RhIrSi (space group F$\bar{4}$3m, no. 216) | r²SCAN | bulk modulus K 250 GPa
CoNi$_{5}$ (space group P$\bar{6}$m2, no. 187) | r²SCAN | bulk modulus K 218 GPa
NaMnF$_{4}$ (space group P2$_{1}$/c, no. 14) | r2SCAN+U | bulk modulus K 55 GPa
Ta$_{4}$Cr$_{3}$Mn (space group P4/mmm, no. 123) | r²SCAN | bulk modulus K 218 GPa